DFT results

According to hybrid DFT (HSE06), S at the N position (S_N) in wurtzite AlN in No. 186 (charge 0, spin 1/2, about Cs symmetry, nucleus: S with 4 Al at 2.21 to 2.31 Å, part of the defect, 2.31 Å from the atom with the most spin) (remark: the isotropic part lacks core polarization) has a ³³S HFC tensor principal component (smallest in magnitude) of -0.41 MHz, a sulfur-33 hyperfine interaction principal value of second-largest magnitude of -0.67 MHz and a ³³S A-tensor eigenvalue with the largest absolute value of -0.69 MHz.
According to rev-vdW-DF2, SiH₃N(CH₃)₂ on Co/Si-terminated CoSi₂(110) (remark: an adsorbed state has a lower form, perhaps behind a barrier) has a change in zero-point vibrational energy (ZPVE) upon adsorption of 0.06 eV, a net charge of the adsorbed species by Bader analysis of 0.06 e, an adsorption-induced work function change at a coverage of one adsorbate per 1.21 nm² of -0.84 eV and a largest harmonic frequency of the adsorbed species of 3010 cm^-1.